Calculated properties

wurtzite AlN (P63mc), (11-20) surface, 6.3 Å film | PET-OMat-S (machine-learned potential) | E_surf: 2.23 J m-2
Hf2NbC3 (Immm) | DFT (PBE) | volume per atom: 12.1 Å³/atom
Hf3S5Se, nanosheet | DFT-LDA | valence band maximum below the vacuum level: 6.31 eV
pyrite-type RuTe2, neutral Te vacancy, 24-atom supercell, Te-rich conditions | DFT (PBEsol) | formation enthalpy: 4.05 eV
YNbO4(001) (P2/c), slab thickness = 5.3 Å | r2SCAN meta-GGA | avg. NN distance r_NN: 1.924 Å | film thickness t from the outermost nuclear positions: 4.554 Å | separation of the closest pair of atoms: 1.833 Å
HfTa2O6(10-10) (P-3m1), slab thickness = 6.3 Å | r2SCAN meta-GGA | CBM depth below vacuum: 4.80 eV
TaSiC2(10-10) (P63mc), slab thickness = 5.6 Å | DFT (PBE) | avg. NN distance r_NN: 1.893 Å | film thickness t from the outermost nuclear positions: 5.130 Å | separation of the closest pair of atoms: 1.823 Å
Ru3Ga(0001) (P63/mmc), slab thickness = 6.5 Å | optB88-vdW | WF: 5.06 eV